Calculated properties

crystal & symmetry & case & theory & average outward movement of the atoms coordinating the defect site [Å] & maximum change in position of a host atom [Å] \\
\hline
Ga$_4$In$_2$As$_5$Sb & C2, No. 5 & neutral vacant arsenic site (Va$_{\mathrm{As}}$) (site 2 of 3), 24-atom simulation cell & r²SCAN & -0.123 & 0.961 \\
AlPd$_7$Ge$_2$ & I4/mmm, No. 139 & neutral aluminum antisite on the germanium site (Al$_{\mathrm{Ge}}$), 30-atom simulation cell & r²SCAN & 0.004 & 0.050 \\
ordered W$_{0.875}$Mo$_{0.125}$ & Im$\bar{3}$m, No. 229 & neutral tungsten antisite on the molybdenum site (W$_{\mathrm{Mo}}$), 32-atom simulation cell & r²SCAN & 0.002 & 0.002 \\
RuNbTa$_2$ & Fm$\bar{3}$m, No. 225 & neutral vacant tantalum site (Va$_{\mathrm{Ta}}$), 32-atom simulation cell & r²SCAN & -0.060 & 0.203 \\
MgZr3N & Pm-3m & neutral N vacancy, 35-atom cell & r²SCAN & -0.009 & 0.031 \\
Zn$_2$CaSrSi$_2$ & P$\bar{3}$m1, No. 164 & neutral zinc antisite on the silicon site (Zn$_{\mathrm{Si}}$), 24-atom simulation cell & r²SCAN & 0.024 & 0.062 \\
ZnPt$_2$Rh & I4/mmm, No. 139 & neutral vacant platinum site (Va$_{\mathrm{Pt}}$), 32-atom simulation cell & r²SCAN & -0.050 & 0.082 \\
Cu$_2$NiPd$_3$ & P4/mmm, No. 123 & neutral vacant palladium site (Va$_{\mathrm{Pd}}$) (next to 8 Cu), 24-atom simulation cell & GGA-PBEsol & -0.141 & 0.141 \\